Computed values

Within HSE, the O$_{N}$ defect (next to 2 Ti and 4 Zr) in Zr$_3$TiN$_4$ [C2/m, monoclinic] (doped with 6.25% oxygen) is found to have a density of states within about 0.4 eV of the Fermi level of 0.300 states/eV per atom.